r2SCAN+SOC predicts that SnSr4As (Cmcm, no. 63) has a heat of formation of -0.82 eV/atom. OFR2 predicts that SbTe5 (P2/m, no. 10) has a heat of formation of -0.01 eV/atom. HSE predicts that Al2GaBP4 (P3m1, no. 156) (remark: doubtful: it includes the strain energy of another functional's geometry) has a heat of formation of -0.40 eV/atom. r²SCAN gives In6Sb2Se3S (Amm2) a heat of formation of -0.43 eV/atom. r2SCAN+rVV10 gives MnNbTa (Ima2, no. 46) a heat of formation of 0.13 eV/atom. DFT-LDA gives Ni2CuMo (I-4m2, no. 119) (remark: doubtful: it includes the strain energy of another functional's geometry) a heat of formation of 0.11 eV/atom. HSE gives PbSnCd2PSb3 (P1, no. 1) a heat of formation of -0.04 eV/atom. GGA-PBEsol predicts that K2NaLiTe2 (P-4m2) has a heat of formation of -1.00 eV/atom.